DFT results

MoP [P-6m2], solute Sn atoms, chemical potentials bounded by the elemental phases or spontaneous vacancy formation, competing compounds not considered | PBEsol on r²SCAN geometries (remark: the same calculation in r2SCAN missed its lab check; this route is in doubt) | equilibrium activation energy Q for diffusion via Mo vacancies in the Mo-rich limit, measured from its lowest-energy site 9.08 eV | equilibrium activation energy Q for diffusion via Mo vacancies in the P-rich limit, measured from its lowest-energy site 4.51 eV
Mo2C [Pbcn], solute La atoms, chemical potentials bounded by the elemental phases or spontaneous vacancy formation, competing compounds not considered | RPBE on r²SCAN geometries (remark: the same calculation in r2SCAN missed its lab check) | equilibrium activation energy Q for diffusion via Mo vacancies in the Mo-rich limit, measured from its lowest-energy site 4.30 eV | equilibrium activation energy Q for diffusion via Mo vacancies in the C-rich limit, measured from its lowest-energy site 4.02 eV
AlMo3 [Pm-3n], solute Pd atoms, chemical potentials bounded by the elemental phases or spontaneous vacancy formation, competing compounds not considered | optB86b-vdW on r²SCAN geometries (remark: the same calculation in r2SCAN missed its lab check; this route is in doubt) | equilibrium activation energy Q for diffusion via Mo vacancies in the Mo-rich limit, measured from its lowest-energy site 6.03 eV | equilibrium activation energy Q for diffusion via Mo vacancies in the Al-rich limit, measured from its lowest-energy site 5.21 eV
MoC [P-6m2], dissolved Mg, rich limits set by the pure elements or spontaneous vacancies, ignoring other compounds | PBEsol on r²SCAN geometries (remark: the same calculation in r2SCAN missed its lab check) | equilibrium activation energy Q for diffusion via Mo vacancies in the Mo-rich limit, measured from its lowest-energy site 8.76 eV | equilibrium activation energy Q for diffusion via Mo vacancies in the C-rich limit, measured from its lowest-energy site 8.31 eV